GGA-PBEsol run on diamond (carbon), chlorine interstitial, in the q = -1 charge state (remark: from a small supercell, whose images affect the defect strongly) finished: shortest Cl–C interatomic distance = 1.46 Å, Cl–C stretching force constant for the nearest C atom = 60.1 eV/Å², d(Cl–C) for the 2nd–3rd nearest C atoms = 1.68 Å, radial force constant k_r between Cl and each of the 2nd to 3rd closest neighbouring C atoms = 12.7 eV/Å²